First-principles data

[r²SCAN+D3(BJ)] PF3 (P6_3), under 4 GPa pressure: mean electron mass = 1.60 m_e
[r2SCAN] ordered Na0.5Li0.5VSe1.5S0.5 (C2/m), -1.5% (001) biaxial strain: mean electron mass = 0.91 m_e
[MGGAC] CS2 (P4_2/mnm), under 1.5 GPa pressure: mean electron mass = 1.01 m_e
[PBEsol+D3(BJ)-ATM] SrGeF6 (Fm-3m): mean electron mass = 0.66 m_e
[PBEsol] ZnSiO3 (Cmcm): mean electron mass = 0.30 m_e
[PBEsol] MnMoO4 (P4/nbm) (remark: not the ground state; doubtful: the gap is so narrow that the bands may be inverted): mean electron mass = 0.60 m_e
[r²SCAN+D3(BJ)-ATM] C3H7NO2Te (P2_12_12_1): mean electron mass = 2.09 m_e
[r2SCAN] Mg3Pb3Se5Te (P3m1): mean electron mass = 0.66 m_e
[HSE06+D3] ZrW2O8 (P-3m1): mean electron mass = 0.77 m_e
[LDA] CSe2 (P4_2/mnm): mean electron mass = 1.20 m_e
[PBEsol] corundum-type In2O3 (R-3c): mean electron mass = 0.15 m_e; vs experiment: In2O3 (cubic, Ia-3): electron mass 0.3 m_e
[HSE06] 2H-SrNiO3, uniaxially strained by +1.5% along [1-100] (remark: doubtful): mean electron mass = 1.30 m_e
[vdW-DF-cx] AgCdCO3H (P-6m2): mean electron mass = 0.36 m_e
[vdW-DF2] Rb2NaNbO4 (I-42m): mean electron mass = 0.62 m_e
[SCAN] LuTaO4 (I4_1/amd): mean electron mass = 0.55 m_e
[AM05] NiAs-type BaO (P6_3/mmc), -3% (10-10) biaxial strain: mean electron mass = 0.53 m_e; vs experiment: unstrained BaO (phase not stated): electron mass 0.86 m_e (500 to 700 K, polaron, Hall mobility)
[rSCAN] Ge4SeTe3 (Cm): mean electron mass = 0.14 m_e
[SCAN] Ag3P11 (Cm), -4.5% (001) biaxial strain, out-of-plane dimension fixed: mean electron mass = 0.43 m_e
[GLLB-SC] KAsHf2O6 (Amm2), under 9 GPa pressure: mean electron mass = 1.76 m_e
[PBEsol] NaCl3 (R-3m), uniaxial strain ∥ [1-100]: +1%, transverse dimensions constant: mean electron mass = 0.73 m_e
[r²SCAN+D3(BJ)] C6H14P4O4Te2 (P-1): mean electron mass = 0.89 m_e
[mBEEF] C26H8Br2F14N2O4 (P-1) (remark: doubtful): mean electron mass = 3.95 m_e
[mBJ] CsRbLi2GeO4 (P-1): mean electron mass = 0.52 m_e
[rVV10] C10H10F6IN2P (C2/m), -1.5% biaxial strain in the (100) plane (remark: doubtful): mean electron mass = 2.61 m_e